A neutral Al antisite on the Sn site in AlSnS2 (space group R-3m, no. 166) (28-atom host supercell) was studied in DFT-r2SCAN, where its avg. 1NN radial relaxation around the defect (+ outward, − inward) equals -0.465 Å and its displacement d_max of the most displaced host atom equals 0.474 Å.
The neutral Ca vacancy (next to 5 Al and 2 Si) in Ca4Al3Si (space group Pmm2, no. 25) (32-atom host supercell) was studied in DFT-r2SCAN, where its avg. 1NN radial relaxation around the defect (+ outward, − inward) equals 0.016 Å and its displacement d_max of the most displaced host atom equals 0.227 Å.
Within DFT-r2SCAN, a neutral Mg antisite on the In site (site 1 of 3) in Mg4AgIn5 (space group P4/mmm, no. 123) (40-atom host supercell) is found to have an avg. 1NN radial relaxation around the defect (+ outward, − inward) of 0.005 Å and a displacement d_max of the most displaced host atom of 0.019 Å.
Within DFT-r2SCAN, the neutral In vacancy (site 3 of 5) in ordered InP0.2As0.2Sb0.6 (space group Imm2, no. 44) (30-atom host supercell) is found to have an avg. 1NN radial relaxation around the defect (+ outward, − inward) of -0.454 Å and a displacement d_max of the most displaced host atom of 0.465 Å.